Computed values

r2SCAN gives Zn substituting for Cd in monoclinic Ag2 Cd1 S1 Sn1 Te3 [Cm, #8] (1 of 4 replaced) a lattice constant a of 8.700 Å, a lattice constant b of 8.905 Å, a lattice constant c of 7.687 Å, a mean distance from the doped site to its 4 nearest neighbours of 2.625 Å and a change in volume per atom of -1.389 %.
PBEsol gives a neutral Y-site vacancy (12-fold site) in monoclinic Ru3 Y3 Zn8 [C2/m, #12] (pure-element reservoirs, 28-atom supercell) a formation energy of 3.21 eV.
rSCAN gives Sb substituting for Mg in rhombohedral B2 Ge1 Mg1 O6 [R-3, #148] (x_Sb = 25%) a calculated widest gap near the Fermi level of 3.445 eV and a calculated gap between filled and empty levels of 0.000 eV.
HSE06 gives a neutral native Sn interstitial in rhombohedral Rh2 Sn4 Zn1 [R-3m, #166] (pure-element reservoirs, 28-atom supercell) (remark: doubtful: it includes the strain energy of another functional's geometry) a formation energy of 0.70 eV.
r2SCAN gives a neutral Al-site vacancy (next to 11 Al and 1 Ni) in tetragonal Al8 Ni1 [I4/mmm, #139] (supercell of 27 atoms) a mean outward shift of the defect site's first shell of neighbours of -0.018 Å and a largest shift of a host atom of 0.146 Å.
PBEsol gives a (100)-oriented tetragonal Nb8 Ni1 surface [I4/mmm, #139] (4.8 Å slab) a work function of 3.86 eV.
r2SCAN gives a neutral native Nb interstitial in rhombohedral C2 Nb3 [R-3c, #167] (supercell of 40 atoms) a largest shift of a host atom of 0.738 Å.
rVV10 gives hexagonal Se6 Ta1 Te2 W3 [P-6m2, #187] a density of states within about 0.4 eV of the Fermi level of 0.238 states/eV per atom.
HSE06 predicts that a (101)-oriented tetragonal At4 Au2 Zn1 surface [I-42m, #121] (11.4 Å slab) has a calculated band gap of 1.89 eV.
r²SCAN+D3(BJ) predicts that Sc substituting for Ti in monoclinic Se4 Ti1 Zr1 [P2/m, #10] (1 of 4 replaced) has a lattice constant a of 6.021 Å, a lattice constant b of 3.704 Å, a lattice constant c of 6.406 Å, a mean distance from the doped site to its 6 nearest neighbours of 2.683 Å and a change in volume per atom of 0.586 %.
PBEsol predicts that a (110)-oriented tetragonal Al3 Fe1 Sc4 surface [P4/mmm, #123] (6.8 Å slab) has a surface energy of 1.68 J/m2.
PBEsol predicts that Ca2SrFeO6 [I4/m] (remark: doubtful: the run may have ended in a false, metastable or unconverged electronic or spin state) has a density of states within about 0.4 eV of the Fermi level of 0.458 states/eV per atom, a spin polarisation near the Fermi level of 9.67 % and a largest spin moment on one atom of 2.347 μB.